With MACE-MPA-0 (machine-learned potential), we obtain for neutral v_Ge (site 3 of 4) in ordered Sn0.375Ge0.625 (space group Amm2) (Ge-rich limit, 32-atom supercell) a formation energy of 0.88 eV.
Calculations on ordered Hf0.5Ti0.5O2 (space group P2_1/c) with DFT (PBE) yield a smallest interatomic separation of 1.955 angstrom.
Calculations on the ordered K0.5Na0.5H (110) surface (space group P4/mmm) (12.8 Å thick layer) with DFT (PBEsol) yield an EA of 1.14 eV.
Calculations on the ordered Cd0.5Zn0.5Se0.5Te0.5 (11-20) surface (space group R3m) (6.6 Å thick layer) with DFT (PBE) yield a computed smallest direct gap of 1.510 eV.
With DFT (PBE), we obtain for the cinnabar-type HgTe (10-10) surface (10.9 Å thick layer) a specific surface energy of 0.13 J/m^2.
With r2SCAN meta-GGA, we obtain for O_N in ordered Hf1.5Zr0.5CN (space group I4/mmm) (1 out of 8) a N(E) within ~0.4 eV of EF of 0.212 states/eV per atom.
Calculations on the (110) surface of zinc-blende BP (space group F-43m) (14.4 Å film) with r2SCAN meta-GGA (remark: doubtful: it includes the strain energy of another functional's geometry) yield a specific surface energy of 2.11 J/m^2.
Calculations on ZrGeSi4N8 (space group Pm) with r2SCAN meta-GGA yield an average high-frequency dielectric constant of 4.784 and a static refractive index n(0) averaged over directions of 2.187.